DFT results

With DFT (r2SCAN), we obtain for In₂Rb₂As₂O [C2/m] a bulk modulus of 29 GPa.

With PET-OMat-S (machine-learned potential), we obtain for WHf₂Si₂ [P4/mbm] a bulk modulus of 176 GPa.

With DFT (PBEsol), we obtain for AuAgNa₂Te₂ [P6̄m2] a bulk modulus of 34 GPa.

With PET-OMat-S (machine-learned potential), we obtain for SnGeC₃Si₇ [Cm] a bulk modulus of 107 GPa.

Calculations on Al₅ZnSc₆ [Cmmm] with MACE-MPA-0 (machine-learned potential) yield a bulk modulus of 80 GPa.

With MACE-MPA-0 (machine-learned potential), we obtain for PtSi2 [Fm-3m] a bulk modulus of 144 GPa.

With DFT (r2SCAN), we obtain for AgNa₂Cl₃ [C2/m] a bulk modulus of 34 GPa.

Calculations on ZnCuAs [F4̄3m] with DFT (PBEsol) yield a bulk modulus of 104 GPa.

With DFT (PBEsol), we obtain for PtCoReV [P2/m] (remark: doubtful: it relaxed to a cell whose proportions differ from the given one's by over 8%) a bulk modulus of 306 GPa.

Calculations on MoLu₂O₆ [I4̄2m] with PET-MAD-S 1.6 (machine-learned potential) yield a bulk modulus of 134 GPa.

Calculations on CdMg₂S₂Se [Cmc2₁] with PET-MAD-S 1.6 (machine-learned potential) yield a bulk modulus of 55 GPa.

Calculations on VTi₇C₄ [R3m] with DFT (PBEsol) yield a bulk modulus of 147 GPa.